* 4H-SiC, silicon-site ruthenium, 4H polytype, charge -1, spin 1/2, on the hexagonal site of Si, about Cs symmetry, nucleus: Si with 4 C at 1.85 to 1.90 Å, 3.09 Å from the atom with the most spin, mean of 2 alike: r2SCAN on HSE06 geometries (remark: the isotropic part lacks core polarization) ²⁹Si a_iso -19.0 MHz, ²⁹Si anisotropic HFCC A_aniso (A∥ = A_iso + 2A_aniso) -1.42 MHz
* diamond cubic Si in #227, zinc substitutional adjacent to nickel in an interstitial position, charge -1, spin 1/2, about Cs symmetry, nucleus: Si with 4 Si at 2.36 Å, 8.01 Å from the atom with the most spin, mean of 2 alike: r2SCAN on HSE06 geometries (remark: the isotropic part lacks core polarization) ²⁹Si a_iso -9.82 MHz, ²⁹Si anisotropic HFCC A_aniso (A∥ = A_iso + 2A_aniso) -1.70 MHz
* β-Si3N4, silicon-site carbon adjacent to silicon-site germanium, charge -1, spin 1/2, about C1 symmetry, nucleus: Si with 4 N at 1.73 to 1.77 Å, 2.99 Å from the atom with the most spin: PBEsol on HSE06 geometries (remark: the isotropic part lacks core polarization) ²⁹Si a_iso -84.6 MHz, ²⁹Si anisotropic HFCC A_aniso (A∥ = A_iso + 2A_aniso) -4.12 MHz